When a (101)-oriented surface of orthorhombic Mo2Nb7 (Immm, orthorhombic) is calculated with r2SCAN, the E_vac − E_F is 3.70 eV.

When a (30-31)-oriented surface of hexagonal Ru3GdB2 (P6/mmm, hexagonal) is calculated with r2SCAN, the E_vac − E_F is 3.96 eV.

When a (100)-oriented surface of orthorhombic ZrY (Pbcm, orthorhombic) is calculated with r2SCAN, the E_vac − E_F is 2.71 eV.

We ran r2SCAN on the (105) surface of Fe3Co7 (P4/mmm) and found that its E_vac − E_F is 4.88 eV.

When a (011)-oriented surface of orthorhombic Sc4SiS2 (Cmcm, orthorhombic) is calculated with r2SCAN, the E_vac − E_F is 2.73 eV.

We ran r2SCAN on a (041)-oriented surface of orthorhombic ZnHf2N (Cmcm, orthorhombic) and found that its E_vac − E_F is 4.03 eV.

We ran r2SCAN on a (310)-oriented surface of tetragonal Zr8ZnN4 (I4/m, tetragonal) and found that its E_vac − E_F is 3.57 eV.

When a (021)-oriented surface of orthorhombic Hf4O (Cmce, orthorhombic) is calculated with r2SCAN, the E_vac − E_F is 3.34 eV.

We ran r2SCAN on a (221)-oriented surface of L21 InMnNi2 and found that its E_vac − E_F is 4.20 eV.

We ran r2SCAN on the (113) surface of Pd2Cu5Ga (P4/mmm) and found that its E_vac − E_F is 4.63 eV.

When a (111)-oriented surface of tetragonal Al2CoMn (I4/mmm, tetragonal) is calculated with r2SCAN, the E_vac − E_F is 4.25 eV.

We ran r2SCAN on a (110)-oriented surface of B2 AlOs and found that its E_vac − E_F is 4.90 eV.

We ran PBEsol on a (20-1)-oriented surface of monoclinic Re2Ho2C3 (C2/m, monoclinic) and found that its E_vac − E_F is 2.71 eV.

When a (101)-oriented surface of monoclinic Co2GeAs (P2_1/c, monoclinic) (NM calculation) is calculated with r2SCAN, the E_vac − E_F is 4.96 eV.

We ran r2SCAN on the (001) surface of Y2Mo3Ge4 (Pnma) and found that its E_vac − E_F is 3.92 eV.

When a (02-21)-oriented surface of rhombohedral Fe6ZrGe4 (R-3m, rhombohedral) is calculated with r2SCAN, the E_vac − E_F is 4.46 eV.

When the (11-21) surface of CaCu5-type LaCu5 (P6/mmm) is calculated with r2SCAN, the E_vac − E_F is 3.46 eV.

When a (100)-oriented surface of orthorhombic NiLaC2 (Amm2, orthorhombic) (NM calculation) is calculated with r2SCAN, the E_vac − E_F is 2.47 eV.

We ran PBEsol on a (10-1)-oriented surface of monoclinic Mo2S3 (P2_1/m, monoclinic) and found that its E_vac − E_F is 4.63 eV.

When the (101) surface of Mo3Al4Si2 (C2) is calculated with r2SCAN, the E_vac − E_F is 4.56 eV.

When a (11-21)-oriented surface of hexagonal Zn5Sr (P6/mmm, hexagonal) is calculated with r2SCAN, the E_vac − E_F is 3.45 eV.

We ran r2SCAN on a (01-15)-oriented surface of rhombohedral Au4MgSc3 (R-3m, rhombohedral) and found that its E_vac − E_F is 3.45 eV.

We ran r2SCAN on a (001)-oriented surface of tetragonal PdNiTe (P4/nmm, tetragonal) (NM calculation) and found that its E_vac − E_F is 4.37 eV.

When a (001)-oriented surface of tetragonal CuYSb2 (P4/nmm, tetragonal) is calculated with PBEsol, the E_vac − E_F is 4.66 eV.

When a (321)-oriented surface of cubic HgBa (Pm-3m, cubic) is calculated with r2SCAN, the E_vac − E_F is 2.43 eV.

When a (21-30)-oriented surface of hexagonal AlSc3 (P6_3/mmc, hexagonal) is calculated with r2SCAN, the E_vac − E_F is 3.33 eV.

When a (112)-oriented surface of tetragonal W4Ta5 (I4/mmm, tetragonal) is calculated with r2SCAN, the E_vac − E_F is 4.55 eV.

We ran r2SCAN+rVV10 on a (40-1)-oriented surface of monoclinic Ti2LiS4 (C2/m, monoclinic) and found that its E_vac − E_F is 5.28 eV.

When a (110)-oriented surface of cubic Hg2GdCa (Fm-3m, cubic) is calculated with r2SCAN, the E_vac − E_F is 3.41 eV.

When a (11-20)-oriented surface of rhombohedral ZnRh4Sc3 (R-3m, rhombohedral) is calculated with r2SCAN, the E_vac − E_F is 4.10 eV.

We ran r2SCAN on the (110) surface of Cu2HfIn (Fm-3m) and found that its E_vac − E_F is 4.62 eV.

We ran r2SCAN on a (3-1-21)-oriented surface of rhombohedral VTi6O12 (R-3, rhombohedral) and found that its E_vac − E_F is 4.17 eV.